Simulation summary

Cu2Ni6PdSn3 (space group P-3m1) (at 3 GPa) was studied in PBEsol, where its D(E) averaged from about 0.4 eV below to about 0.4 eV above EF equals 0.550 states/eV per atom. CuNiSeTe (space group R3m) (at 4 GPa) was studied in PBEsol, where its lattice parameter along the a axis equals 3.614 Å, its c-axis length equals 17.49 Å, its volumetric mass density equals 8.279 g/cm^3, its mean nearest-neighbour distance equals 2.484 Å, its minimum distance from Se to its nearest neighbors equals 2.436 Å and its longest Se–neighbour distance in the first coordination sphere equals 2.507 Å. A free-standing 2D crystal of Hf2S2SeTe (+0.5% biaxial strain in its plane) was studied in rSCAN, where its E_vac − E_CBM equals 4.96 eV. A free-standing 2D crystal of OPb was studied in HSE06, where its calculated band gap equals 3.52 eV.